intermetallic CuAg [No. 187] by hybrid DFT (HSE06) (remark: without LO-TO splitting) → maximum zone-center phonon frequency (no LO-TO splitting) 184 cm⁻¹
ordered Sn2.5Ge1.5C [No. 8] by DFT (r2SCAN) (remark: without LO-TO splitting) → maximum zone-center phonon frequency (no LO-TO splitting) 562 cm⁻¹
tantalum niobium tungsten sulfide (Ta2NbWS6) [No. 146] by DFT (r2SCAN) → enthalpy of formation -0.95 eV/atom
barium platinum silicide (BaPtSi3) [No. 107] by SevenNet-l3i5 (machine-learned potential) → lowest optical phonon frequency at Γ (imaginary shown as negative) 89.29 cm⁻¹